Relaxed structures from a DFT study of ScCp2Cl adsorbed on Al/Sc-terminated Al3Sc(111) precovered with 15.3 Al per nm²

They can include metastable forms and reference structures, such as a clean host or a free molecule. Learned potentials proposed many of the starting structures, and made any amorphous part.

A slab (Al115C10ClH10Sc29), relaxed in rev-vdW-DF2 with the first 56 atoms held:
165
Lattice="15.3199 0 0 -7.66 13.2674 0 0 0 30" pbc="T T F"
Sc 0 0 6
Al 7.66 0 6
Al 2.736 0.948 6
Al 10.396 0.948 6
Sc 5.471 1.895 6
Al 13.131 1.895 6
Al 0.547 2.843 6
Al 8.207 2.843 6
Al 3.283 3.791 6
Sc 10.943 3.791 6
Al -1.641 4.738 6
Al 6.019 4.738 6
Sc 1.094 5.686 6
Al 8.754 5.686 6
Al -3.83 6.634 6
Al 3.83 6.634 6
Al -1.094 7.581 6
Sc 6.566 7.581 6
Al 1.641 8.529 6
Al 9.301 8.529 6
Sc -3.283 9.477 6
Al 4.377 9.477 6
Al -0.547 10.424 6
Al 7.113 10.424 6
Al -5.471 11.372 6
Sc 2.189 11.372 6
Al -2.736 12.32 6
Al 4.924 12.32 6
Al 6.019 0.316 8.364
Al 13.678 0.316 8.364
Al 1.094 1.264 8.364
Sc 8.754 1.264 8.364
Al 3.83 2.211 8.364
Al 11.49 2.211 8.364
Sc -1.094 3.159 8.364
Al 6.566 3.159 8.364
Al 1.641 4.107 8.364
Al 9.301 4.107 8.364
Sc 4.377 5.054 8.364
Al 12.037 5.054 8.364
Al -0.547 6.002 8.364
Al 7.113 6.002 8.364
Al 2.189 6.95 8.364
Sc 9.848 6.95 8.364
Al -2.736 7.897 8.364
Al 4.924 7.897 8.364
Sc 0 8.845 8.364
Al 7.66 8.845 8.364
Al -4.924 9.793 8.364
Al 2.736 9.793 8.364
Al -2.189 10.74 8.364
Sc 5.471 10.74 8.364
Al 0.547 11.688 8.364
Al 8.207 11.688 8.364
Sc -4.377 12.636 8.364
Al 3.283 12.636 8.364
Al -0.528 1.591 10.719
Al 12.6 3.465 10.749
Sc -2.193 6.305 10.734
Al 5.456 6.315 10.721
Al 8.216 7.259 10.719
Al -4.388 8.191 10.698
Al -1.631 9.146 10.712
Al 6.003 9.184 10.71
Al 1.086 10.104 10.742
Sc 8.758 10.112 10.742
Al -3.827 11.076 10.71
Al 3.82 11.068 10.748
Sc -1.087 12.002 10.74
Al 6.567 12.003 10.713
Al -5.99 12.961 10.708
Sc 12.046 0.637 10.761
Al 4.395 0.652 10.752
Al 7.121 1.581 10.762
Sc 2.203 2.542 10.764
Al 9.846 2.516 10.76
Al 4.924 3.502 10.764
Al 0.022 4.433 10.816
Sc 7.663 4.42 10.764
Al 10.397 5.348 10.752
Al 2.716 5.384 10.833
Al 0.546 7.257 10.815
Sc 3.268 8.224 10.757
Al 1.639 12.969 10.758
Sc 6.553 7.633 12.98
Sc -3.328 9.46 12.953
Sc -7.583 13.236 12.995
Al 2.785 0.944 13.139
Al 13.22 1.849 13.13
Sc 5.509 1.945 13.133
Sc 10.953 3.721 13.127
Al -1.671 4.717 13.132
Al 6.013 4.813 13.133
Al 11.455 6.615 13.14
Al -1.16 7.595 13.126
Al 9.295 8.51 13.136
Al -0.604 10.389 13.094
Al 7.094 10.431 13.139
Al -5.427 11.379 13.131
Sc 2.146 11.41 13.106
Al 7.62 0.009 13.185
Al 10.404 0.916 13.176
Al 0.54 2.812 13.227
Al 8.23 2.857 13.225
Al 8.754 5.717 13.199
Al 3.84 6.697 13.162
Al 1.592 8.59 13.229
Al 4.372 9.529 13.15
Al -2.744 12.304 13.171
Al 4.964 12.316 13.182
Al 3.329 3.813 13.267
Sc 1.085 5.712 13.42
Al 4.971 8.097 15.45
Al -2.19 10.568 15.429
Al 13.925 0.253 15.494
Al 1.284 0.948 15.507
Al 11.714 5.27 15.528
Al 7.055 6.172 15.453
Al -2.982 7.872 15.452
Al 7.665 8.887 15.499
Al -4.96 9.742 15.484
Al 8.31 11.59 15.473
Al 3.837 1.863 15.556
Al 12.543 2.702 15.573
Al 1.69 3.615 15.637
Al 0.492 10.12 15.6
Al 3.188 10.217 15.563
Al 3.713 12.804 15.617
Al -1.815 13.223 15.62
Al 5.663 3.873 15.681
Al 9.096 4.396 15.656
Al -0.869 4.803 15.689
Al 3.622 5.569 15.672
Al 0.988 12.758 15.677
Al 10.077 1.9 15.757
Al 7.455 2.01 15.805
Al 9.67 7.078 15.828
Al -0.415 7.507 15.753
Al 2.237 7.832 15.847
Al 5.759 10.836 15.843
Al -4.372 12.38 15.797
Al -0.479 2.39 16.854
Al 1.214 5.778 17.13
H -2.039 6.019 18.577
H 3.64 4.925 18.725
H 2.619 2.452 19.043
Cl -0.635 2.559 19.099
H -0.128 7.82 19.209
C -1.503 6.077 19.524
C 3.1 4.565 19.599
C 2.592 3.254 19.779
Sc 0.614 4.772 19.853
C -0.486 7.017 19.851
C -1.699 5.239 20.647
H -2.405 4.415 20.708
C 2.843 5.303 20.784
H 3.118 6.341 20.96
C 2.039 3.175 21.084
C -0.05 6.748 21.17
H 1.563 2.301 21.522
C 2.198 4.438 21.706
C -0.791 5.638 21.661
H 0.715 7.297 21.714
H 1.884 4.697 22.714
H -0.707 5.198 22.652

A slab (Al115C10ClH10Sc29), relaxed in rev-vdW-DF2 with the first 56 atoms held:
165
Lattice="15.3199 0 0 -7.66 13.2674 0 0 0 30" pbc="T T F"
Sc 0 0 6
Al 7.66 0 6
Al 2.736 0.948 6
Al 10.396 0.948 6
Sc 5.471 1.895 6
Al 13.131 1.895 6
Al 0.547 2.843 6
Al 8.207 2.843 6
Al 3.283 3.791 6
Sc 10.943 3.791 6
Al -1.641 4.738 6
Al 6.019 4.738 6
Sc 1.094 5.686 6
Al 8.754 5.686 6
Al -3.83 6.634 6
Al 3.83 6.634 6
Al -1.094 7.581 6
Sc 6.566 7.581 6
Al 1.641 8.529 6
Al 9.301 8.529 6
Sc -3.283 9.477 6
Al 4.377 9.477 6
Al -0.547 10.424 6
Al 7.113 10.424 6
Al -5.471 11.372 6
Sc 2.189 11.372 6
Al -2.736 12.32 6
Al 4.924 12.32 6
Al 6.019 0.316 8.364
Al 13.678 0.316 8.364
Al 1.094 1.264 8.364
Sc 8.754 1.264 8.364
Al 3.83 2.211 8.364
Al 11.49 2.211 8.364
Sc -1.094 3.159 8.364
Al 6.566 3.159 8.364
Al 1.641 4.107 8.364
Al 9.301 4.107 8.364
Sc 4.377 5.054 8.364
Al 12.037 5.054 8.364
Al -0.547 6.002 8.364
Al 7.113 6.002 8.364
Al 2.189 6.95 8.364
Sc 9.848 6.95 8.364
Al -2.736 7.897 8.364
Al 4.924 7.897 8.364
Sc 0 8.845 8.364
Al 7.66 8.845 8.364
Al -4.924 9.793 8.364
Al 2.736 9.793 8.364
Al -2.189 10.74 8.364
Sc 5.471 10.74 8.364
Al 0.547 11.688 8.364
Al 8.207 11.688 8.364
Sc -4.377 12.636 8.364
Al 3.283 12.636 8.364
Al 4.403 0.643 10.746
Sc 12.04 0.636 10.739
Al -0.537 1.595 10.71
Sc 2.206 2.53 10.732
Al 4.931 3.493 10.748
Al 12.596 3.467 10.74
Al 10.395 5.357 10.749
Al 5.457 6.329 10.717
Al 8.21 7.267 10.718
Al -4.384 8.186 10.71
Al -1.628 9.145 10.726
Al 6 9.179 10.707
Sc 8.756 10.11 10.741
Al -3.825 11.069 10.719
Al 6.552 11.996 10.708
Al -5.99 12.952 10.699
Al 7.13 1.581 10.76
Al 9.842 2.514 10.755
Al 0.015 4.428 10.811
Sc 7.658 4.428 10.763
Al 2.718 5.384 10.818
Sc -2.188 6.297 10.761
Al 0.547 7.246 10.831
Sc 3.269 8.215 10.762
Al 1.076 10.091 10.765
Al 3.807 11.059 10.754
Sc -1.087 12.006 10.765
Al 1.64 12.955 10.764
Sc 6.557 7.661 12.994
Sc -3.321 9.447 12.981
Sc -7.617 13.239 12.951
Al 2.773 0.929 13.133
Sc 5.533 1.938 13.121
Al 13.195 1.857 13.096
Al 0.573 2.779 13.123
Sc 10.942 3.734 13.105
Al 3.318 3.774 13.128
Al 6.018 4.834 13.119
Al 9.303 8.512 13.136
Al 4.361 9.524 13.142
Al -0.603 10.377 13.143
Al 7.094 10.457 13.127
Al -5.448 11.378 13.139
Sc 2.13 11.383 13.136
Al 7.641 0.015 13.234
Al 10.413 0.907 13.185
Al 8.235 2.866 13.172
Al -1.656 4.661 13.229
Al 8.739 5.721 13.196
Al 3.864 6.638 13.227
Al 11.452 6.607 13.16
Al -1.155 7.562 13.172
Al -2.754 12.307 13.197
Al 4.949 12.319 13.163
Al 1.607 8.56 13.263
Sc 1.084 5.668 13.413
Al 13.821 0.379 15.416
Al 1.242 1.064 15.447
Al 3.801 1.824 15.515
Al 7.046 6.247 15.499
Al -2.93 7.838 15.465
Al 5.098 8.212 15.503
Al 7.699 8.98 15.478
Al -4.968 9.777 15.493
Al -2.303 10.594 15.457
Al 8.266 11.686 15.479
Al 12.902 2.956 15.599
Al 5.601 3.822 15.557
Al 8.941 4.386 15.641
Al 11.446 5.219 15.581
Al 2.58 7.247 15.626
Al 3.021 9.969 15.55
Al 3.693 12.646 15.602
Al 10.375 2.063 15.684
Al 2.84 4.447 15.673
Al -0.082 7.966 15.692
Al 0.364 10.591 15.712
Al -1.775 13.254 15.66
Al 7.543 2.089 15.76
Al 0.285 3.479 15.752
Al -1.328 5.607 15.841
Al 9.625 7.149 15.844
Al 5.687 10.861 15.799
Al -4.4 12.417 15.818
Al 1.118 13.05 15.8
Al 4.728 5.974 16.85
Al 0.96 5.757 17.13
H 2.388 2.827 18.598
H 0.372 8.236 18.789
H 3.033 8.65 18.891
Cl 4.685 5.745 19.093
H -0.127 3.591 19.217
C 2.068 3.268 19.541
C 1.025 7.985 19.622
C 2.421 8.231 19.689
Sc 2.147 5.753 19.849
C 0.745 3.684 19.861
H 3.954 3.319 20.732
C 2.888 3.522 20.665
C 0.62 7.415 20.856
C 2.873 7.834 20.973
H -0.394 7.123 21.12
C 0.757 4.206 21.176
H 3.899 7.888 21.331
C 2.087 4.118 21.673
H -0.102 4.597 21.715
C 1.764 7.329 21.695
H 2.424 4.414 22.663
H 1.781 6.951 22.713

A slab (Al115C10ClH10Sc29), relaxed in rev-vdW-DF2 with the first 56 atoms held:
165
Lattice="15.3199 0 0 -7.66 13.2674 0 0 0 30" pbc="T T F"
Sc 0 0 6
Al 7.66 0 6
Al 2.736 0.948 6
Al 10.396 0.948 6
Sc 5.471 1.895 6
Al 13.131 1.895 6
Al 0.547 2.843 6
Al 8.207 2.843 6
Al 3.283 3.791 6
Sc 10.943 3.791 6
Al -1.641 4.738 6
Al 6.019 4.738 6
Sc 1.094 5.686 6
Al 8.754 5.686 6
Al -3.83 6.634 6
Al 3.83 6.634 6
Al -1.094 7.581 6
Sc 6.566 7.581 6
Al 1.641 8.529 6
Al 9.301 8.529 6
Sc -3.283 9.477 6
Al 4.377 9.477 6
Al -0.547 10.424 6
Al 7.113 10.424 6
Al -5.471 11.372 6
Sc 2.189 11.372 6
Al -2.736 12.32 6
Al 4.924 12.32 6
Al 6.019 0.316 8.364
Al 13.678 0.316 8.364
Al 1.094 1.264 8.364
Sc 8.754 1.264 8.364
Al 3.83 2.211 8.364
Al 11.49 2.211 8.364
Sc -1.094 3.159 8.364
Al 6.566 3.159 8.364
Al 1.641 4.107 8.364
Al 9.301 4.107 8.364
Sc 4.377 5.054 8.364
Al 12.037 5.054 8.364
Al -0.547 6.002 8.364
Al 7.113 6.002 8.364
Al 2.189 6.95 8.364
Sc 9.848 6.95 8.364
Al -2.736 7.897 8.364
Al 4.924 7.897 8.364
Sc 0 8.845 8.364
Al 7.66 8.845 8.364
Al -4.924 9.793 8.364
Al 2.736 9.793 8.364
Al -2.189 10.74 8.364
Sc 5.471 10.74 8.364
Al 0.547 11.688 8.364
Al 8.207 11.688 8.364
Sc -4.377 12.636 8.364
Al 3.283 12.636 8.364
Al 4.403 0.643 10.746
Sc 12.04 0.636 10.739
Al -0.537 1.596 10.71
Sc 2.206 2.53 10.733
Al 4.931 3.493 10.748
Al 12.596 3.467 10.74
Al 10.395 5.357 10.749
Al 5.457 6.329 10.717
Al 8.21 7.267 10.717
Al -4.384 8.187 10.71
Al -1.627 9.146 10.726
Al 6 9.179 10.707
Sc 8.756 10.111 10.741
Al -3.824 11.069 10.719
Al 6.552 11.996 10.708
Al -5.99 12.952 10.699
Al 7.131 1.581 10.76
Al 9.842 2.514 10.755
Al 0.016 4.428 10.812
Sc 7.658 4.428 10.762
Al 2.718 5.384 10.818
Sc -2.188 6.297 10.761
Al 0.548 7.246 10.831
Sc 3.27 8.215 10.761
Al 1.077 10.091 10.766
Al 3.808 11.059 10.754
Sc -1.087 12.006 10.765
Al 1.641 12.955 10.763
Sc 6.559 7.66 12.994
Sc -3.32 9.448 12.982
Sc -7.617 13.239 12.951
Al 2.773 0.929 13.132
Sc 5.533 1.938 13.12
Al 13.195 1.857 13.097
Al 0.573 2.779 13.127
Sc 10.943 3.734 13.105
Al 3.318 3.774 13.13
Al 6.019 4.834 13.116
Al 9.304 8.512 13.135
Al 4.363 9.524 13.141
Al -0.602 10.378 13.143
Al 7.095 10.457 13.127
Al -5.448 11.378 13.139
Sc 2.131 11.383 13.136
Al 7.641 0.016 13.232
Al 10.413 0.907 13.185
Al 8.235 2.866 13.171
Al -1.656 4.662 13.23
Al 8.74 5.721 13.194
Al 3.865 6.638 13.226
Al 11.453 6.608 13.161
Al -1.154 7.563 13.169
Al -2.753 12.307 13.197
Al 4.949 12.318 13.163
Al 1.609 8.56 13.261
Sc 1.085 5.669 13.415
Al 13.82 0.375 15.415
Al 1.24 1.061 15.446
Al 3.797 1.826 15.515
Al 7.052 6.244 15.497
Al -2.923 7.839 15.464
Al 5.102 8.21 15.503
Al 7.702 8.979 15.478
Al -4.965 9.777 15.493
Al 3.023 9.966 15.55
Al -2.3 10.597 15.457
Al 8.267 11.684 15.478
Al 12.912 2.957 15.601
Al 5.602 3.821 15.553
Al 8.95 4.385 15.638
Al 11.455 5.219 15.58
Al 2.587 7.245 15.624
Al 3.693 12.641 15.602
Al 10.383 2.061 15.686
Al 2.846 4.451 15.675
Al -0.074 7.964 15.685
Al 0.368 10.589 15.712
Al -1.775 13.258 15.659
Al 7.549 2.091 15.762
Al 0.296 3.479 15.761
Al -1.318 5.607 15.843
Al 9.632 7.148 15.84
Al 5.689 10.858 15.802
Al -4.399 12.417 15.815
Al 1.119 13.05 15.794
Al 4.738 5.972 16.851
Al 0.969 5.763 17.135
H 2.436 2.86 18.713
H 0.482 8.338 18.725
H 3.156 8.664 18.815
Cl 4.709 5.721 19.093
H -0.097 3.657 19.21
C 2.082 3.334 19.628
C 1.128 8.086 19.565
C 2.531 8.288 19.623
Sc 2.176 5.828 19.849
C 0.752 3.772 19.88
C 2.86 3.622 20.773
C 0.706 7.565 20.815
H 3.921 3.413 20.889
C 2.972 7.912 20.918
H -0.316 7.316 21.088
C 0.718 4.343 21.175
H 4 7.941 21.274
C 2.027 4.259 21.727
H -0.157 4.76 21.666
C 1.848 7.466 21.655
H 2.327 4.587 22.719
H 1.855 7.122 22.686

A slab (Al115C10ClH10Sc29), relaxed in rev-vdW-DF2 with the first 56 atoms held:
165
Lattice="15.3199 0 0 -7.66 13.2674 0 0 0 30" pbc="T T F"
Sc 0 0 6
Al 7.66 0 6
Al 2.736 0.948 6
Al 10.396 0.948 6
Sc 5.471 1.895 6
Al 13.131 1.895 6
Al 0.547 2.843 6
Al 8.207 2.843 6
Al 3.283 3.791 6
Sc 10.943 3.791 6
Al -1.641 4.738 6
Al 6.019 4.738 6
Sc 1.094 5.686 6
Al 8.754 5.686 6
Al -3.83 6.634 6
Al 3.83 6.634 6
Al -1.094 7.581 6
Sc 6.566 7.581 6
Al 1.641 8.529 6
Al 9.301 8.529 6
Sc -3.283 9.477 6
Al 4.377 9.477 6
Al -0.547 10.424 6
Al 7.113 10.424 6
Al -5.471 11.372 6
Sc 2.189 11.372 6
Al -2.736 12.32 6
Al 4.924 12.32 6
Al 6.019 0.316 8.364
Al 13.678 0.316 8.364
Al 1.094 1.264 8.364
Sc 8.754 1.264 8.364
Al 3.83 2.211 8.364
Al 11.49 2.211 8.364
Sc -1.094 3.159 8.364
Al 6.566 3.159 8.364
Al 1.641 4.107 8.364
Al 9.301 4.107 8.364
Sc 4.377 5.054 8.364
Al 12.037 5.054 8.364
Al -0.547 6.002 8.364
Al 7.113 6.002 8.364
Al 2.189 6.95 8.364
Sc 9.848 6.95 8.364
Al -2.736 7.897 8.364
Al 4.924 7.897 8.364
Sc 0 8.845 8.364
Al 7.66 8.845 8.364
Al -4.924 9.793 8.364
Al 2.736 9.793 8.364
Al -2.189 10.74 8.364
Sc 5.471 10.74 8.364
Al 0.547 11.688 8.364
Al 8.207 11.688 8.364
Sc -4.377 12.636 8.364
Al 3.283 12.636 8.364
Sc 12.05 0.645 10.744
Al -0.532 1.589 10.723
Al 9.845 2.506 10.709
Al 12.622 3.476 10.705
Al 10.399 5.365 10.697
Sc -2.187 6.322 10.724
Al 5.462 6.309 10.73
Al 8.217 7.256 10.722
Al -4.391 8.195 10.698
Sc 3.279 8.223 10.741
Al -1.623 9.146 10.726
Al 6.014 9.17 10.72
Al -3.83 11.066 10.715
Al 6.559 11.994 10.735
Al -6.011 12.956 10.738
Al 4.38 0.641 10.767
Al 7.106 1.577 10.759
Sc 2.196 2.538 10.787
Al 4.914 3.495 10.774
Al 0.025 4.444 10.81
Sc 7.663 4.414 10.75
Al 2.725 5.38 10.828
Al 0.551 7.266 10.808
Al 1.092 10.115 10.752
Sc 8.755 10.109 10.759
Al 3.813 11.073 10.757
Sc -1.084 12.011 10.771
Al 1.64 12.966 10.768
Sc 10.959 3.764 12.956
Sc 6.578 7.59 13.009
Sc -3.327 9.428 12.97
Sc 7.661 13.244 13.036
Sc 5.47 1.93 13.146
Al 13.175 1.911 13.114
Al 8.254 2.862 13.119
Al -1.658 4.739 13.105
Al 6.021 4.781 13.139
Al 11.461 6.597 13.121
Al 9.296 8.495 13.147
Al 1.607 8.589 13.146
Al 4.398 9.509 13.131
Al -0.619 10.384 13.112
Al 2.717 0.921 13.201
Al 10.386 0.971 13.186
Al 0.512 2.843 13.221
Al 8.784 5.686 13.168
Al 3.86 6.686 13.157
Al -1.131 7.58 13.216
Al 7.074 10.408 13.183
Al -5.453 11.36 13.165
Sc 2.125 11.424 13.169
Al -2.784 12.283 13.156
Al 4.917 12.326 13.165
Al 7.631 0.035 13.316
Al 3.308 3.795 13.337
Sc 1.132 5.739 13.409
Al 11.689 2.251 15.409
Al 11.896 5.023 15.406
Al -2.214 10.555 15.436
Al 7.41 2.003 15.539
Al 9.351 4.027 15.51
Al 7.211 5.957 15.491
Al -2.98 7.766 15.488
Al 4.998 7.922 15.472
Al 7.747 8.676 15.537
Al -4.948 9.638 15.5
Al 0.574 10.087 15.534
Al 3.285 10.122 15.483
Al 8.279 11.478 15.531
Al 3.398 12.796 15.512
Al -1.987 13.261 15.527
Al 1.156 0.876 15.58
Al 3.686 1.851 15.629
Al 6.056 13.187 15.559
Al -1 2.453 15.714
Al 1.493 3.6 15.739
Al 5.545 3.84 15.694
Al -0.826 5.126 15.658
Al 3.513 5.492 15.705
Al 2.21 7.753 15.678
Al 9.79 6.82 15.766
Al -4.466 12.314 15.83
Al 5.84 10.524 16.045
Al -0.448 7.723 16.084
Al 0.598 12.634 16.112
Al 9.665 1.518 16.862
Al 1.219 5.821 17.218
H 2.341 10.012 18.096
H -1.91 11.7 18.262
H 6.193 1.101 18.367
H 3.935 12.158 18.507
C 2.412 10.594 19.014
Cl 9.659 1.654 19.116
C -1.526 12.253 19.118
C 6.364 0.388 19.173
C 3.256 11.715 19.234
Sc 0.917 12.544 19.381
C 1.686 10.347 20.204
H 0.969 9.544 20.356
C -1.176 11.703 20.374
C 6.846 0.7 20.467
C 3.058 12.151 20.569
H -1.253 10.655 20.654
H 7.124 1.69 20.82
H 3.554 12.996 21.041
C 2.089 11.311 21.169
C -0.728 12.764 21.209
H 1.733 11.378 22.193
H -0.406 12.673 22.243

A slab (Al115C10ClH10Sc29), relaxed in rev-vdW-DF2 with the first 56 atoms held:
165
Lattice="15.3199 0 0 -7.66 13.2674 0 0 0 30" pbc="T T F"
Sc 0 0 6
Al 7.66 0 6
Al 2.736 0.948 6
Al 10.396 0.948 6
Sc 5.471 1.895 6
Al 13.131 1.895 6
Al 0.547 2.843 6
Al 8.207 2.843 6
Al 3.283 3.791 6
Sc 10.943 3.791 6
Al -1.641 4.738 6
Al 6.019 4.738 6
Sc 1.094 5.686 6
Al 8.754 5.686 6
Al -3.83 6.634 6
Al 3.83 6.634 6
Al -1.094 7.581 6
Sc 6.566 7.581 6
Al 1.641 8.529 6
Al 9.301 8.529 6
Sc -3.283 9.477 6
Al 4.377 9.477 6
Al -0.547 10.424 6
Al 7.113 10.424 6
Al -5.471 11.372 6
Sc 2.189 11.372 6
Al -2.736 12.32 6
Al 4.924 12.32 6
Al 6.019 0.316 8.364
Al 13.678 0.316 8.364
Al 1.094 1.264 8.364
Sc 8.754 1.264 8.364
Al 3.83 2.211 8.364
Al 11.49 2.211 8.364
Sc -1.094 3.159 8.364
Al 6.566 3.159 8.364
Al 1.641 4.107 8.364
Al 9.301 4.107 8.364
Sc 4.377 5.054 8.364
Al 12.037 5.054 8.364
Al -0.547 6.002 8.364
Al 7.113 6.002 8.364
Al 2.189 6.95 8.364
Sc 9.848 6.95 8.364
Al -2.736 7.897 8.364
Al 4.924 7.897 8.364
Sc 0 8.845 8.364
Al 7.66 8.845 8.364
Al -4.924 9.793 8.364
Al 2.736 9.793 8.364
Al -2.189 10.74 8.364
Sc 5.471 10.74 8.364
Al 0.547 11.688 8.364
Al 8.207 11.688 8.364
Sc -4.377 12.636 8.364
Al 3.283 12.636 8.364
Al -0.528 1.591 10.717
Al 12.6 3.465 10.75
Sc -2.192 6.304 10.737
Al 5.457 6.314 10.721
Al 8.217 7.258 10.719
Al -4.388 8.19 10.699
Al -1.63 9.145 10.713
Al 6.004 9.182 10.709
Al 1.087 10.104 10.742
Sc 8.759 10.111 10.741
Al -3.826 11.075 10.71
Al 3.82 11.067 10.748
Sc -1.086 12.001 10.741
Al 6.567 12.002 10.711
Al -5.99 12.96 10.707
Sc 12.046 0.636 10.76
Al 4.396 0.651 10.752
Al 7.122 1.581 10.761
Sc 2.202 2.541 10.762
Al 9.846 2.515 10.76
Al 4.924 3.501 10.764
Al 0.022 4.433 10.817
Sc 7.664 4.419 10.763
Al 10.397 5.348 10.752
Al 2.716 5.383 10.832
Al 0.546 7.256 10.818
Sc 3.269 8.223 10.756
Al 1.639 12.968 10.759
Sc 6.554 7.63 12.979
Sc -3.327 9.459 12.954
Sc -7.583 13.234 12.992
Al 2.784 0.942 13.136
Al 13.22 1.848 13.127
Sc 5.509 1.943 13.132
Sc 10.954 3.72 13.128
Al -1.669 4.716 13.136
Al 6.013 4.812 13.132
Al 11.456 6.614 13.143
Al -1.157 7.594 13.138
Al 9.295 8.509 13.136
Al -0.603 10.388 13.094
Al 7.094 10.429 13.138
Al -5.427 11.377 13.131
Sc 2.147 11.408 13.106
Al 7.621 0.008 13.186
Al 10.404 0.915 13.176
Al 0.54 2.809 13.224
Al 8.231 2.856 13.225
Al 8.755 5.715 13.199
Al 3.841 6.695 13.16
Al 1.594 8.588 13.228
Al 4.373 9.527 13.15
Al -2.744 12.303 13.171
Al 4.964 12.314 13.178
Al 3.328 3.811 13.262
Sc 1.087 5.709 13.424
Al 4.97 8.09 15.449
Al -2.191 10.571 15.429
Al 13.921 0.246 15.487
Al 1.283 0.942 15.501
Al 11.717 5.269 15.532
Al 7.058 6.168 15.453
Al -2.984 7.873 15.455
Al 7.664 8.883 15.498
Al -4.962 9.741 15.485
Al 8.307 11.586 15.471
Al 3.835 1.864 15.551
Al 12.54 2.699 15.57
Al 1.686 3.609 15.633
Al 0.488 10.11 15.601
Al 3.185 10.206 15.562
Al 3.709 12.793 15.612
Al -1.819 13.226 15.62
Al 5.667 3.869 15.679
Al 9.1 4.391 15.655
Al -0.87 4.796 15.697
Al 3.622 5.56 15.666
Al 0.982 12.749 15.679
Al 10.079 1.891 15.762
Al 7.459 2.006 15.804
Al 9.671 7.076 15.827
Al -0.422 7.498 15.78
Al 2.233 7.82 15.843
Al 5.756 10.827 15.842
Al -4.374 12.378 15.8
Al -0.482 2.377 16.846
Al 1.22 5.766 17.139
H 3.72 4.779 18.648
H -1.855 6.143 18.703
H 2.633 2.32 18.82
Cl -0.655 2.519 19.09
H 0.176 7.766 19.439
C 3.196 4.373 19.511
C 2.65 3.068 19.611
C -1.308 6.097 19.643
Sc 0.727 4.644 19.849
C -0.23 6.945 20.026
H -2.304 4.412 20.714
C -1.547 5.193 20.703
C 2.995 5.03 20.752
C 2.13 2.911 20.922
H 3.309 6.043 20.994
H 1.637 2.022 21.31
C 0.198 6.553 21.316
C 2.344 4.12 21.628
C -0.606 5.456 21.733
H 0.999 7.012 21.89
H 2.064 4.316 22.66
H -0.541 4.939 22.687

A slab (Al115Sc28), relaxed in rev-vdW-DF2 with the first 56 atoms held:
143
Lattice="15.3199 0 0 -7.66 13.2674 0 0 0 30" pbc="T T F"
Sc 0 0 6
Al 7.66 0 6
Al 2.736 0.948 6
Al 10.396 0.948 6
Sc 5.471 1.895 6
Al 13.131 1.895 6
Al 0.547 2.843 6
Al 8.207 2.843 6
Al 3.283 3.791 6
Sc 10.943 3.791 6
Al -1.641 4.738 6
Al 6.019 4.738 6
Sc 1.094 5.686 6
Al 8.754 5.686 6
Al -3.83 6.634 6
Al 3.83 6.634 6
Al -1.094 7.581 6
Sc 6.566 7.581 6
Al 1.641 8.529 6
Al 9.301 8.529 6
Sc -3.283 9.477 6
Al 4.377 9.477 6
Al -0.547 10.424 6
Al 7.113 10.424 6
Al -5.471 11.372 6
Sc 2.189 11.372 6
Al -2.736 12.32 6
Al 4.924 12.32 6
Al 6.019 0.316 8.364
Al 13.678 0.316 8.364
Al 1.094 1.264 8.364
Sc 8.754 1.264 8.364
Al 3.83 2.211 8.364
Al 11.49 2.211 8.364
Sc -1.094 3.159 8.364
Al 6.566 3.159 8.364
Al 1.641 4.107 8.364
Al 9.301 4.107 8.364
Sc 4.377 5.054 8.364
Al 12.037 5.054 8.364
Al -0.547 6.002 8.364
Al 7.113 6.002 8.364
Al 2.189 6.95 8.364
Sc 9.848 6.95 8.364
Al -2.736 7.897 8.364
Al 4.924 7.897 8.364
Sc 0 8.845 8.364
Al 7.66 8.845 8.364
Al -4.924 9.793 8.364
Al 2.736 9.793 8.364
Al -2.189 10.74 8.364
Sc 5.471 10.74 8.364
Al 0.547 11.688 8.364
Al 8.207 11.688 8.364
Sc -4.377 12.636 8.364
Al 3.283 12.636 8.364
Al 4.403 0.646 10.746
Sc 12.043 0.634 10.743
Al -0.535 1.6 10.716
Sc 2.205 2.533 10.734
Al 12.598 3.469 10.741
Al 10.392 5.358 10.746
Sc -2.193 6.303 10.749
Al 5.459 6.332 10.718
Al 8.21 7.266 10.722
Al -4.385 8.19 10.713
Al -1.625 9.145 10.73
Al 6 9.177 10.713
Sc 8.755 10.111 10.743
Al -3.823 11.069 10.721
Al 6.553 11.996 10.711
Al -5.989 12.954 10.699
Al 7.131 1.581 10.761
Al 9.843 2.515 10.755
Al 4.928 3.494 10.751
Al 0.015 4.431 10.811
Sc 7.656 4.426 10.754
Al 2.711 5.385 10.82
Al 0.548 7.246 10.837
Sc 3.268 8.213 10.758
Al 1.081 10.091 10.765
Al 3.808 11.057 10.753
Sc -1.085 12.005 10.764
Al 1.64 12.958 10.764
Sc 6.558 7.655 13.01
Sc -3.312 9.451 12.986
Sc -7.612 13.242 12.954
Al 2.775 0.936 13.133
Sc 5.532 1.94 13.12
Al 13.197 1.86 13.105
Sc 10.945 3.739 13.101
Al 3.314 3.781 13.145
Al 6.005 4.826 13.125
Al 9.307 8.517 13.141
Al 4.366 9.514 13.141
Al -0.596 10.376 13.14
Al 7.102 10.453 13.135
Al -5.443 11.38 13.142
Sc 2.136 11.383 13.136
Al 7.644 0.019 13.225
Al 10.413 0.911 13.19
Al 0.569 2.786 13.155
Al 8.235 2.87 13.166
Al -1.66 4.671 13.191
Al 8.735 5.722 13.185
Al 3.864 6.613 13.239
Al 11.456 6.614 13.158
Al -1.143 7.567 13.176
Al -2.752 12.314 13.192
Al 4.952 12.315 13.164
Al 1.61 8.552 13.287
Sc 1.078 5.668 13.444
Al 13.821 0.366 15.417
Al 1.237 1.051 15.441
Al 3.788 1.872 15.506
Al 7.115 6.236 15.501
Al -2.883 7.844 15.47
Al 5.114 8.241 15.5
Al 7.732 8.969 15.489
Al -4.94 9.784 15.498
Al 3.037 9.974 15.543
Al -2.294 10.633 15.457
Al 8.284 11.68 15.484
Al 5.885 0.044 15.636
Al 12.994 2.964 15.619
Al 5.639 3.841 15.609
Al 9.027 4.392 15.607
Al 11.532 5.226 15.562
Al 3.697 12.634 15.6
Al 10.454 2.057 15.691
Al 2.922 4.525 15.732
Al 2.599 7.263 15.67
Al 0.375 10.608 15.694
Al 7.595 2.127 15.777
Al -1.225 5.6 15.773
Al -0.049 7.979 15.759
Al 5.713 10.866 15.814
Al -4.387 12.442 15.821
Al 1.125 13.071 15.788
Al 0.416 3.493 15.855
Al 9.691 7.149 15.864
Al 4.817 6.028 16.928
Al 1.008 5.782 17.21
